compound; symmetry; system; functional; remark; result
Ni3Si; Pm-3m, #221; Cd impurity, chemical potentials bounded by the elemental phases or spontaneous vacancy formation, competing compounds not considered; DFT (r2SCAN); "this method missed its lab check; this route is in doubt"; "activation energy for Ni-vacancy-mediated diffusion at equilibrium under Ni-rich conditions, referenced to the most stable site 3.56 eV; equilibrium activation energy Q for diffusion via Ni vacancies in the Si-rich limit, measured from its lowest-energy site 1.82 eV"
Ni2Si; Pnma, #62; K impurity, chemical potentials bounded by the elemental phases or spontaneous vacancy formation, competing compounds not considered; RPBE on r²SCAN geometries; "the same calculation in r2SCAN missed its lab check; this route is in doubt"; "activation energy for Ni-vacancy-mediated diffusion at equilibrium under Ni-rich conditions, referenced to the most stable site 3.75 eV; equilibrium activation energy Q for diffusion via Ni vacancies in the Si-rich limit, measured from its lowest-energy site 1.25 eV"
Al3Ni2; P-3m1, #164; Pd impurity, chemical potentials bounded by the elemental phases or spontaneous vacancy formation, competing compounds not considered; optB86b-vdW on r²SCAN geometries; "the same calculation in r2SCAN missed its lab check; this route is in doubt"; "activation energy for Ni-vacancy-mediated diffusion at equilibrium under Ni-rich conditions, referenced to the most stable site 4.35 eV; equilibrium activation energy Q for diffusion via Al vacancies in the Ni-rich limit, measured from its lowest-energy site 2.79 eV; equilibrium activation energy Q for diffusion via Ni vacancies in the Al-rich limit, measured from its lowest-energy site 2.78 eV; activation energy for Al-vacancy-mediated diffusion at equilibrium under Al-rich conditions, referenced to the most stable site 6.37 eV"